DFT results

(101)-oriented α-cristobalite SiO₂ with a single-silanol surface concentration of 4.9 × 10¹⁴ cm⁻², N atom (in H4NSi; bonded to 2 H and Si; accepting an H bond from O) of the adsorbed product of the step O-SiH2(NEt2)* + NH3 → O-SiH2(NH2)* + HNEt2 (earlier: SiH2(NEt2)2 binds at O-H and loses NEt2 as HNEt2), adsorbate coverage of 0.61 per nm² by HSE06 ΔSCF on r2SCAN+rVV10 geometries (remark: not checked against measurements; the product may have lower forms) -> core-level N 1s binding-energy shift (relative to N bonded to 3 H in gaseous NH3) -0.61 eV
clean Si(100)-p(2×2) with buckled dimers, N atom (in C4H13N2Si; bonded to 2 C and Si, and to Si of the surface) of reacted SiH(NMe2)3 (split into C4H13N2Si (on Si) and C2H6N (on Si)), adsorbate coverage of 0.85 per nm² by HSE06 ΔSCF on r2SCAN+rVV10 geometries (remark: not checked against measurements; other products may be lower) -> core-level N 1s binding-energy shift (relative to N bonded to 2 C and Si in gaseous SiH(NMe2)3) 1.49 eV
bare (0001) surface of α-Al₂O₃, N atom (in C6H18N3Zr; bonded to 2 C and Zr, and to Al of the surface; one of 2 alike) of reacted ZrCp(NMe2)3 (split into C6H18N3Zr (on Al and O) and C5H5 (on Al)), adsorbate coverage of 0.73 per nm² by HSE06 ΔSCF on r2SCAN+rVV10 geometries (remark: not checked against measurements; other products may be lower) -> core-level N 1s binding-energy shift (relative to N bonded to 2 C and Zr in gaseous ZrCp(NMe2)3) 0.95 eV
Ir(111)-(2×2) with 0.25 ML of O in fcc sites, N atom (bonded to N, and to Ir of the surface) of intact adsorbed N2, adsorbate coverage of 0.98 per nm² by r2SCAN ΔSCF on r2SCAN+rVV10 geometries (remark: not checked against measurements) -> core-level N 1s binding-energy shift (relative to N bonded to N in gaseous N2, after adding the adsorbate-free surface's work function) -3.56 eV, initial-state part of the N 1s shift (relative to N bonded to N in gaseous N2, after adding the adsorbate-free surface's work function) 1.74 eV, final-state (screening) part of the N 1s shift (relative to N bonded to N in gaseous N2, after adding the adsorbate-free surface's work function) -5.30 eV